According to r2SCAN+rVV10, the ligand transfer O* + CF4 → O-CF3* + F*, which hands F to a top Mg atom (originally bonded to 5 O) on MgO(100) at zero adsorbate coverage (simulation cell with a 1.41 nm² cross-section parallel to the surface) has a Bader charge on the reacting Mg atom in the transition state of 1.75 e, a Bader charge on the reacting O atom in the transition state of -1.41 e, a Bader charge on the reacting C atom in the transition state of 2.11 e and a Bader charge on the reacting F atom in the transition state of -0.61 e.